Calculated properties

* Pd8AgGa2 [C2/m]: r2SCAN meta-GGA mean Bader basin volume (Pd) 15.9 Å³, mean Bader basin volume (Ag) 16.4 Å³, mean Bader basin volume (Ga) 11.4 Å³
* Ba4AgSe3 [Pmmm]: r2SCAN+rVV10 mean Bader basin volume (Ag) 44.4 Å³, mean Bader basin volume (Ba) 29.5 Å³, mean Bader basin volume (Se) 43.8 Å³